First-principles data

Pb4OSe3 (space group Pmmn); r2SCAN+rVV10; formation enthalpy: -0.77 eV atom⁻¹
Si₇AsH₇ (space group Pm); r2SCAN+rVV10; formation enthalpy: 0.03 eV atom⁻¹
NaBa₂(HF₂)F₄ (space group C2/m); r²SCAN; formation enthalpy: -3.42 eV atom⁻¹
RbEuS₄ (space group P4/nbm); r2SCAN+rVV10; formation enthalpy: -1.29 eV atom⁻¹
Nb5Se4 (space group I4/m); r²SCAN; formation enthalpy: -0.80 eV atom⁻¹
Hf₂GeTe₂ (space group P-3m1); r2SCAN+rVV10; formation enthalpy: -0.86 eV atom⁻¹
NbPtAl₂ (space group Fm-3m); GGA-PBE; formation enthalpy: -0.44 eV atom⁻¹
CsGa₂F₇ (space group P4/mmm); r²SCAN; formation enthalpy: -2.96 eV atom⁻¹
Zn(CN)₂ (space group P-43m); HSE; formation enthalpy: 0.19 eV atom⁻¹ [measured: Zn(CN)2 (phase not stated): formation enthalpy = 22.9 kcal/mol (single crystal, 298.15 K)]
RbAlF4 (space group P4/mbm); r²SCAN; formation enthalpy: -3.65 eV atom⁻¹
Sn₂O₃ (space group P2₁/c); r²SCAN; formation enthalpy: -1.67 eV atom⁻¹
LiAu5 (space group Cmmm); r²SCAN; formation enthalpy: -0.25 eV atom⁻¹
WPt (space group P4/mmm); r²SCAN; formation enthalpy: -0.16 eV atom⁻¹
Cr₃As (space group Pm-3n); r²SCAN; formation enthalpy: 0.07 eV atom⁻¹
Tl₂(BH₄)Br (space group R3m); r2SCAN+rVV10; formation enthalpy: -0.28 eV atom⁻¹
L12 LaTl₃ (space group Pm-3m); r²SCAN; formation enthalpy: -0.43 eV atom⁻¹ [measured: formation enthalpy = -181 kJ/mol (AuCu3 type, 298 K, calorimetry)]
NaLaIrH₆ (space group F-43m); r²SCAN; formation enthalpy: -0.57 eV atom⁻¹
NbW2B4 (space group Immm); r²SCAN; formation enthalpy: -0.53 eV atom⁻¹
hexagonal Li₂O₂; r2SCAN+rVV10; formation enthalpy: -1.57 eV atom⁻¹ [measured: formation enthalpy = -151.7 kcal/mol (298 K)]
Cs₂AgF₃ (space group Immm); r2SCAN+rVV10; formation enthalpy: -2.33 eV atom⁻¹
Sr2Zr(CN2)4 (space group Pmna); r²SCAN; formation enthalpy: -0.81 eV atom⁻¹
Zn₂H₄C(CO₃)₂ (space group Cm); GGA-PBEsol; formation enthalpy: -1.01 eV atom⁻¹
ordered ZnI₁.₅Cl₀.₅ (space group P222₁); r2SCAN+rVV10; formation enthalpy: -0.84 eV atom⁻¹
Rb₂KZn₂F₇ (space group I4/mmm); r2SCAN+rVV10; formation enthalpy: -2.89 eV atom⁻¹